C54 TiSi2 (Fddd), interstitial N, in the lowest form on its migration path
functional: RPBE
remark: a rival form or path lies close; not checked against measurements
relaxation volume: 8.8 Å³

polar o-phase (Pca21) ZrO$_{2}$ (011) film with 8 layers of metal ions and vacuum on both sides, in-plane lattice biaxially strained by -1.5%, c is the polar axis, negative face decorated with H⁺ and positive face with OH⁻, each at 1 per 37 Å²
functional: r²SCAN+rVV10
remark: not checked against measurements
mean cation–anion bond length in cation layer 7 (numbered from the positively polarized face): 2.145 Å
mean cation–anion bond length in cation layer 8 (numbered from the positively polarized face): 2.090 Å